First-principles data

[rev-vdW-DF2] clean hexagonal La2O3(0001), ordered monolayer of the carboxylic acid C7H6O2 (R-COOH → RCOO* + H*, R = phenyl, H* on a surface anion), 4.99 molecules/nm², 2 per cell (remark: this kind of calculation missed its lab check; such tilts were far too large; includes a rearrangement of the surface): average tail tilt angle from the surface normal = 25 deg
[r2SCAN+rVV10] (2×1)-reconstructed Si(100) surface with each dimer atom capped by a single H, band of the C-C stretch of CH3 bonded to C (mixed with the rock of CH3 bonded to C; skeletal bend at C bonded to three C and N; the highest in wavenumber of 3 such; 4 modes per cell) at the reacting site after the step Si-H* + Mo(NtBu)2(NMe2)2 → Si-Mo(NtBu)2(NMe2)* + HNMe2, in-plane cell area of 1.2 nm² (remark: the product may have lower forms): average length of the bonds undergoing the stretching vibration = 1.532 Å, longitudinal Cartesian force constant between the bonded atoms = 16.0 eV/Å², proportion of the band due to the named motion = 52 %
[HISS + one-dimensional multiphonon theory with HSE06 coupling] beta-Ga2O3 (No. 12), substitutional S on the O site next to a Ga vacancy, CN(Ga site) = 4 O at 1.84 Å on average, CN(O site) = 3 Ga at 1.87 Å on average, total moment 0 μ_B in the +1 charge state and 1 μ_B in the 0 charge state (remark: one charge is never the lowest (negative U); the same atoms are lower as another defect; a lower electronic state was found; it has rearranged away from the named sites; from an extrapolated curve; other routes probably dominate; such values missed their lab check badly, and real capture can be far faster): electron trapping cross-section at room temperature, direct multiphonon mechanism, trap charge +1 before capture = 1.7e-23 cm²
[HSE06 on r2SCAN+rVV10 geometries] layered hexagonal (held flat) GaN with Li on 4.17% of the cation sites and P on 4.17% of the cation sites, stress-free, one quasi-random Ga44Li2P2N48 cell (remark: not checked against measurements): energy relative to the wurtzite phase = 460.2 meV per formula unit
[DD-r2SCAN + one-dimensional multiphonon theory with HSE06 coupling] rutile SnO2, substitutional Os on the Sn site, total spin moment of 3 μB in the +1 charge state and 2 μB in the 0 charge state (remark: such values missed their lab check badly, and real capture can be far faster): electron trapping cross-section at room temperature, direct multiphonon mechanism, trap charge +1 before capture = 1e-15 cm²
[DFT (r2SCAN)] defective monoclinic ZrO2 (P21/c) containing non-charge-compensated O vacancies, 1.56% of O sites, coherent with the polar phase's (001) plane at +2% biaxial strain, in its own energetically preferred orientation, Zr32O63 simulation cell (remark: not checked against measurements): relative energy (polar Pca2_1 film = 0) = -75.0 meV per formula unit
[hybrid DFT (HSE06)] bixbyite In2O3 (Ia-3), Hf on In's site next to interstitial F, charge +1, spin 1/2, on the In site with 6 O at a mean 2.19 Å, about C1 symmetry (remark: a lower, rearranged state exists): integrated spin density summed over all F sites = 0.07 electrons, integrated spin density summed over all Hf sites = -0.01 electrons, integrated spin density summed over all In sites = -0.01 electrons, integrated spin density summed over all O sites = 0.96 electrons
[PW6B95-D3(BJ)//ωB97X-D3(BJ)] gas-phase ligand exchange Rh(MeCp)(chd) + Al(CH3)3 → Rh(CH3)(chd) + Al(MeCp)(CH3)2, chd: 1,3-cyclohexadiene (remark: not checked against measurements): ΔH_rxn at 298 K = 176.6 kJ mol⁻¹
[HSE06-D3(BJ)//r2SCAN+rVV10] a-Si3N4 slab carrying 4.3 F and 4.3 NH per nm² of surface, etch step H(g) → H (on the site's neighbour N), with the surface's Si-N parted (the first reaction of H• near the Si-N back bond of (*N)2SiF2; once the site has reacted with 1 HF), near the site: one N that starts bonded to Si at 1.72, Si at 1.74 and Si at 1.77 Å, 1.16 nm² cell (remark: one patch of a glass that a learned potential made; one site of one small amorphous model; the surface is metastable, as it has a lower form): calculated pre-reaction bandgap of the thin slab with surface states = 5.05 eV, highest occupied level of the slab relative to the vacuum level before reaction = -6.97 eV, E_LUMO − E_vac of the slab before reaction = -1.92 eV, calculated HOMO–LUMO gap of the thin slab at the transition state, including surface states = 2.06 eV
[HSE06 on r2SCAN geometries] InGaZnO4 in a low-density amorphous state at 5.53 g/cm³, O atom (bonded to 1 In, 2 Ga and 1 Zn; 3.95 Å from the defect) at interstitial H (charge +1; as a hydroxyl; nearest metals Zn at 2.4 Å, Ga at 2.7 Å, Zn at 2.8 Å, Ga at 2.8 Å and Zn at 2.9 Å) (remark: such values missed their lab check; a learned potential made the glass; the sign means little, as η is near 1): C_Q(¹⁷O) = -1.85 MHz
[ωB97X-D3(BJ)] product complex of the gas-phase protolysis Ru(C2H5)Cp(CO)2 + PH3 → Ru(C2H5)(PH2)(CO)2 + CpH, singlet spin state: r_H–C (bond formed during the reaction) = 1.10 Å, Mayer bond order (MBO) of the H–C bond created during the reaction = 0.92
[optB88-vdW//rev-vdW-DF2] reaction CoCl2* + H* → CoCl* + HCl* on Si-terminated CoSi2(111) precovered with 10.8 H per nm², in-plane cell area 1.12 nm² (remark: this method puts whole depositions too far uphill): ΔE of reaction with adsorbates at infinite separation = 0.95 eV
[r2SCAN ΔSCF on r2SCAN+rVV10 geometries] amorphous Si2N2O terminated with 1.7 NH2, 3.4 OH and 3.4 NH per nm², F atom (bonded to Hf; one of 2 alike) of intact adsorbed HfF4, coverage 0.85 × 10¹⁴ cm⁻² (remark: not checked against measurements; one small patch, and a learned potential made the glass; the surface is metastable, as it has a lower form): ΔBE(F 1s) vs. F bonded to Hf in HfF4(g) = -3.09 eV, initial-state contribution to the F 1s core-level shift relative to F bonded to Hf in gas-phase HfF4 = -2.04 eV, final-state contribution to the F 1s core-level shift relative to F bonded to Hf in gas-phase HfF4 = -1.05 eV
[HSE06 on r2SCAN geometries] amorphous InGaZnO_x (In/Ga/Zn molar ratio 3/2/1), Ga atom (bonded to 4 O; 3.49 Å from the defect) at an O vacancy (charge +2; the missing O was bonded to 1 In and 2 Ga; nearest metals Ga at 1.9 Å, Ga at 2.1 Å, In at 2.1 Å, In at 3.3 Å and Ga at 3.5 Å) (remark: such values missed their lab check; a learned potential made the glass; includes a lasting rearrangement of the glass): nuclear quadrupole coupling constant C_Q of ⁷¹Ga = -30.9 MHz
[rev-vdW-DF2] PH on the θ-CuAl2(101) surface terminated by Al and Cu (remark: this method missed its lab check): reaction energy of formation from gaseous PH3 and gaseous H2 = -0.75 eV
[ωB97M-V/SMD//B3LYP-D4] aqueous cleavage of the Sn-O bond of Sn(CH3)(OH)2-OSn(OH)2CH3 (a cluster model of a tin-oxo resist) by F⁻, extra explicit waters: 3, etchant: 1 M, path: new group binds to the metal first (remark: this method missed its lab check; the metal has fewer neighbors than in many solids, so may react far more easily than its film; the metal may hold too few waters; ωB97M-V's barriers on metals are below measured ones; forms with a further bridge, which can be much lower, were left out): effective activation Gibbs energy at 25 °C (maximum rise above the lowest preceding minimum, reactants included) = 28.1 kJ mol⁻¹, log10 of the per-bond transition state theory rate in s⁻¹ at 25 °C in 1 M etchant = 7.9
[RPBE] tin cluster (n = 6) on a bare TiC(100) substrate, unreacted on the surface (remark: the same calculation in r2SCAN+rVV10 missed its lab check; a larger cell may hold a lower, longer shape): relative energy of the upright or heaped isomer with respect to the flat-lying isomer = 0.75 eV
[optB88-vdW//rev-vdW-DF2] Si3H8/NiSi2(111) (Si termination, CH2CHCH2 precoverage 5.2 nm⁻²), in-plane cell area 1.15 nm² (remark: the same calculation in rev-vdW-DF2 missed its lab check on clean surfaces; the surface itself rearranges; the layer has a lower arrangement that the search missed; the search may have missed a lower arrangement of the layer): surface binding energy of the adsorbate, Eb (negative if bound) = -0.70 eV, weakening of adsorption relative to the clean surface (positive if weaker) = -0.06 eV
[optB86b-vdW on r2SCAN geometries] TaC (No. 225), substitutional Be on the Ta site, Δμi ≤ 0 and vacancy E_f ≥ 0 as the only bounds on the rich limits, no limits from other compounds (remark: not checked against measurements): Be impurity formation energy in the Ta-rich limit, referenced to bulk Be = 2.04 eV, Be impurity formation energy in the C-rich limit, referenced to bulk Be = 1.45 eV
[DFT (r2SCAN)] NbSi2 (No. 180), freestanding 0.87-nm-diameter nanowire oriented along the [0001] direction, 27-atom Nb9Si18 repeat unit, axial transport at 300 K (remark: not checked against measurements; partly reconstructed from the ideal cut; magnetic here, unlike the bulk, perhaps spuriously; functionals differ widely on its moments; another spin state competes; another spin state is nearly tied, and may conduct very differently; very sensitive to the Fermi level): ballistic conductance = 1.06 G₀, ballistic Landauer conductance per cross-sectional area G/A = 0.137 ×10¹⁵ S/m², conductance per unit cross section relative to bulk in the ballistic limit = 0.406, bulk-normalized conductivity (CRTA, same τ as bulk) = 0.0931, G↑/(G↑ + G↓) in the ballistic limit (↑ = majority spin) = 73 %
[PBE0-D3(BJ) on r2SCAN+rVV10 geometries] amorphous LaAlO3, reaction Al-O + HF → Al-F + H-O of one molecule with one Al-O bond, mean over 2 typical bonds (remark: the same calculation in r2SCAN+rVV10 missed its lab check on reaction energies; a learned potential made the glass; the search is unsure in glasses with a metal; many such bonds gave no path; at some sites the attacked bond doesn't fully break; at some sites it includes a lasting rearrangement of the glass): reaction energy relative to the gas-phase molecule and the pristine glass (negative = exothermic) = -0.38 eV
[r2SCAN+rVV10] α-cristobalite SiO2(101) slab with single (Q3) silanols at a coverage of 4.9 nm⁻², O atom (in C9H17N2O3Ti; bonded to C and O) of the adsorbed product of the step O-Ti(C5H5)(NMe2)2* + O3 → O-Ti(NMe2)2(C5H5O3)* (earlier: TiCp(NMe2)3 binds at O-H and loses NMe2 as HNMe2), coverage 0.61 × 10¹⁴ cm⁻² (remark: the product may have lower forms): r(O-C) = 1.44 Å, length of the O–O bond = 1.45 Å, height along the surface normal, measured from the adsorbate-free slab's topmost heavy atom = 2.1 Å
[ωB97M-V/SMD//B3LYP-D4] aqueous cleavage of the Si-N bond of Si(OPO(OH)2)(OH)2-NHSiH3 (a cluster model of nitride in phosphoric acid) by HF with H3PO4, associative reaction path, 1 M etchant as a preformed complex, 3 added explicit waters (remark: this method missed its lab check): electronic energy ΔE of the third reaction intermediate (adduct) measured from the separated reactants = -127.4 kJ mol⁻¹, E_elec rel. to isolated reactants (TS4, Si-N breaking) = -94.8 kJ mol⁻¹, Eel(product complex) − Eel(separated reactants) = -159.3 kJ mol⁻¹
[LDA on r2SCAN+rVV10 geometries] freestanding (001)-oriented antipolar Pbca HfO2 thin film with a thickness of 6 cation layers, Miller indices referred to the 10.0 × 5.2 × 5.0 Å cell, unpassivated, 1 Ti_Hf per 52 Å² surface cell, dopants in the second cation layer (remark: the same calculation in r2SCAN+rVV10 missed its lab check): segregation energy relative to the slab center (negative = favorable) = -0.047 eV per Ti
[TASK on r2SCAN geometries] manganese-doped silicon (Fd-3m) with a substitutional dopant concentration of 3.9×10²⁰ cm⁻³ (0.781 at.%), periodically repeated neutral dopants, lattice constants fixed at the undoped r2SCAN values, no SOC (remark: not checked against measurements; its carriers are neither clearly free nor bound; the valence band edge is ill-defined): first moment of the minority-spin Mn d-derived conduction-band level, measured from the VBM = 2.12 eV, minimum energy of the minority-spin Mn d band within the conduction band, measured from the valence-band edge = 1.62 eV, E_top of the minority-spin Mn d conduction-band level − E_VBM = 2.71 eV, occupation of the minority-spin Mn d state in the CB = 0.0 %, share on Mn of the minority-spin Mn d level in the conduction band = 37 %
[hybrid DFT (HSE06)] oxygen interstitial close to the amorphous HfO2/amorphous SiO2 interface, z = 4.0 Å into a-SiO2 (z = 0 at interface 1), nearest bonded atoms 2 O at q = +2 and 3 Hf at q = -2, εF = ε_VBM of a-HfO2, μ set by molecular O2 (remark: one site in one model; the defect moves or rebonds away from this site; not converged with the cell's size; its depth differs with its charge; not checked against measurements): formation energy of the -2 charge state = 4.61 eV
[binary-encounter-Bethe (BEB) theory on Hartree-Fock orbitals with an ωB97M-V threshold] gaseous AlMe(OEt), name: ethoxo(methyl)aluminium (remark: this method missed its lab check): maximum of the total ionization cross section σ_ion(E) for electron collisions = 13.0 Å²
[r2SCAN on r2SCAN+rVV10 geometries] bare TiN(100), C atom (in C4H10AlO; bonded to 3 H and Al) of the adsorbed product of the step AlMe2(OiPr) → AlMe(OiPr)* + Me*, coverage 0.86 per nm² (remark: the program warned about the relaxation's electronic state; the product may have lower forms; the hole is probably overscreened in this small cell): Bader charge on C in the core-hole state, including the charge of the hole = -1.43 e, ΔN_Bader of the adsorbate (core-hole state minus ground state, overestimates charge transfer) = 0.48
[r2SCAN+rVV10] δ-ZnCl2 (100) slab, reaction Zn(tfac)* + Cl* → Zn vacancy + ZnCl(tfac)(g) (tfac = trifluoroacetylacetonate) at a top Zn atom (originally bonded to 4 Cl), surface area of 1.82 nm² per cell (remark: not checked against measurements): desorption energy of the etching product = 2.26 eV
[PBEsol ΔSCF on r2SCAN+rVV10 geometries] bare Cu2O(111), C atom (in C8H21N2Si; bonded to 3 H and C; one of 4 alike) of reacted SiH2(NEt2)2 (split into C8H21N2Si (on Cu and O) and H (on Cu)), coverage 0.81 per nm² (remark: not checked against measurements; another termination may be more stable; the surface is metastable, as it has a lower form; includes a rearrangement of the slab; other products may be lower): core-level C 1s binding-energy shift relative to C bonded to 3 H and C in gaseous SiH2(NEt2)2 = 0.26 eV
[one-shot HSE06 on r2SCAN+rVV10 orbitals and geometries] freestanding (011)-oriented ZrO2 thin film 6 cation layers thick, cut from the ferroelectric orthorhombic Pca2_1 phase, spontaneous polarization along c, (1×2) supercell, 1 O²⁻/76 Å² shifted from the − face to the + face (remark: not checked against measurements; the bare film is only metastable): formation energy per surface charge pair, referenced to the bare film (negative values are favorable) = -1.845 eV, change in ionization potential relative to the bare film (from the bulk VBM, averaged over both surfaces) = -0.25 eV
[PBEsol ΔSCF on HSE06 geometries] a-HfO2/a-In3GaZn2O8 stack, O atom (bonded to 1 Zn at 1.99 Å and 3 In at 2.10 to 2.27 Å; 0.2 Å from the defect's centre; 4.1 Å into the amorphous In3GaZn2O8 from the interface) at an O vacancy (charge +2; 4.0 Å into the amorphous In3GaZn2O8 from the interface) in a stack (remark: atoms' shifts narrowly missed their lab check; one small model of the interface; atoms move off their sites; the defect has rebonded away from its first site): change in the same atom's O 1s binding energy on introducing the defect = 1.40 eV, O 1s binding-energy shift excluding final-state screening, vs. the same atom with no defect = 1.34 eV, core-hole screening contribution to the O 1s shift with respect to the same atom in the absence of the defect = 0.06 eV